| Compound | Space group | Theory | ⁵⁷Fe quadrupole splitting [mm/s] |
|---|---|---|---|
| CrFeBaRb2O8 | R3m, #160 | DFT (r2SCAN) | 0.07 |